{"compound": "Ca2GdTaO6", "space_group": "P21/c", "method": "DFT-r2SCAN", "lowest optical vibration at Γ [cm⁻¹]": 57}
{"compound": "LiInHfZrS₆", "space_group": "C2/c", "method": "r2SCAN+rVV10", "lowest optical vibration at Γ [cm⁻¹]": 37, "highest vibration at Γ, with the longitudinal shift [cm⁻¹]": 410}
{"compound": "Gd₂O₂(SO₄)", "space_group": "C2/c", "method": "DFT-r2SCAN", "lowest optical vibration at Γ [cm⁻¹]": 80}
{"compound": "GdTaO₄", "space_group": "P2/c", "method": "DFT-r2SCAN", "lowest optical vibration at Γ [cm⁻¹]": 106}
{"compound": "MgZnO2", "space_group": "I41/amd", "method": "r2SCAN+rVV10", "lowest optical vibration at Γ [cm⁻¹]": 166, "highest vibration at Γ, without the longitudinal shift [cm⁻¹]": 516}
{"compound": "Sc3HfC2", "space_group": "P-3m1", "method": "DFT-r2SCAN", "lowest optical vibration at Γ [cm⁻¹]": 18, "highest vibration at Γ, without the longitudinal shift [cm⁻¹]": 654}